- BaAgPSe4 (I-4), on the lattice of BaAgPS4: DFT-r2SCAN (remark: doubtful: it relaxed to a cell whose proportions differ from the given one's by over 8%) calculated minimum direct band gap 1.473 eV